DFT results

Within MACE-MPA-0 (machine-learned potential), SnSi₇C₈ (R3m) is found to have a formation energy from the elements of -0.1 eV per atom.

Ba₂LaSbO₆ (R-3) was studied in r2SCAN meta-GGA, where its formation energy from the elements equals -2.9 eV per atom.